First-principles data

At the CCSD(T)//ωB97X-D3(BJ) level, the homogeneous gas reaction in which Ta(CH3)3Cl2 and SiH2Cl2 swap ligands to yield Ta(CH3)2Cl3 and SiH2ClCH3 (remark: not checked against measurements) shows a reaction enthalpy ΔHr (298 K) of -67.9 kJ/mol.
At the rev-vdW-DF2//r2SCAN+rVV10 level, the removal of one surface atom as AlH3(g) on clean Al(111) surface after uptake of 21.8 H atoms/nm² (0.83 nm² cell) (remark: not checked against measurements; a rebuilt layer, which a real surface needn't reach; an upper bound) shows a minimum removal energy over the sites sampled, any ligands coming from the surface of 1.87 eV.
According to HSE06 (relaxed in HSE06), interstitial F in amorphous In-Zn-O with an In/Zn atomic ratio of 2/1 (mean over sites, Fermi level at the conduction band minimum, against ½F2) (remark: a learned potential made the glass; not checked against measurements) has an E_form, charge state -1 of -2.82 eV.
According to LAK + Boltzmann transport with a constant mean free path, HfPdSi (space group Pnma) (r2SCAN structure, axes b < a < c) (remark: the same calculation in r2SCAN missed its lab check; its Fermi surface is small, so slight doping could change this greatly; the mean Hall coefficient's sign depends on the scattering that is assumed) has an apparent carrier density 1/(e·abs(⟨RH⟩)) at 295 K of 0.188 ×10²² cm⁻³ and a μH(295 K) per nm of mean free path of 1.98 cm² V⁻¹ s⁻¹.
According to ωB97X-D3(BJ), gaseous TiMeCl2⁻ (triplet, anion of: dichloro(methyl)titanium) has a min. Hirshfeld spin on one Cl atom of 0.02 and a max. Hirshfeld spin on any one Cl atom of 0.05.
At the r2SCAN with HSE06 band edges level, an In_Si center in tetragonal ordered Ge0.25Si0.75 (space group P-4m2) (an ordered alloy, on the 2g site with 2 Si + 2 Ge neighbours at a mean 2.38 Å) (remark: may be too deep; only probably shallow; this method missed its lab check) shows a (0/1-) defect level above the top of the valence band of 0.06 eV and a (0/1-) defect level below the bottom of the conduction band of 0.87 eV.
At the B2GP-PLYP-D3(BJ)//ωB97X-D3(BJ) level, the gas-phase dissociative ionization e⁻ + SnH2(OMe2) → SnH2⁺ (as loosely held pieces) + Me2O + 2 e⁻ (remark: not checked against measurements) shows a reaction threshold energy from thermochemistry at 0 K of 8.30 eV.
At the HSE06 hybrid DFT level, wurtzite-type GaN with strontium substituted on 4.17% and titanium on 4.17% of the cation sites (stress-free, one quasi-random Ga44Sr2Ti2N48 cell) (remark: not checked against measurements) shows a c-axis longitudinal acoustic velocity with piezoelectric stiffening of 7.76 km s⁻¹.
At the HSE06 hybrid DFT level, a B_Mg center in MgO (charge 0, spin 1/2, about C3v symmetry, nucleus: O with 1 B at 1.53 Å and 5 Mg at 2.09 to 2.38 Å, 1.53 Å from the atom with the most spin, mean of 3 alike) shows a PAW-sphere p spin population of the atom of 0.020 electrons.
According to r2SCAN+rVV10, the reaction Ru(dmpd)2 → C14H21Ru* + H* (by C-H scission; Ru(dmpd)2 = bis(2,4-dimethylpentadienyl)ruthenium) on amorphous WO3 slab with a surface OH density of 4.1 per nm², modeling the native oxide on tungsten (1.46 nm² cell) (remark: not checked against measurements; one patch of a glass that a learned potential made) has an energy of the adsorbed products relative to the separated reactants, with surface annealing of 0.45 eV.
At the B3LYP-D4/C-PCM with no outer waters level, [Sb(OH)4]- in aqueous media (seesaw, singlet) shows a shortest bond distance r(Sb–OH) of 2.046 Å and a longest Sb–OH bond length of 2.206 Å.
At the HSE06 hybrid DFT level, interstitial O in monoclinic HfO2 (space group P21/c) (net spin 1 μB at charge -1 and 0 μB at charge -2) (remark: one charge is never the lowest (negative U); the host also self-traps holes; such energies were too low in their lab check) shows a vertical emission energy for radiative hole capture at charge state -2 of 0.56 eV and a vertical absorption energy for exciting a valence band electron to the defect at charge -1 of 4.03 eV.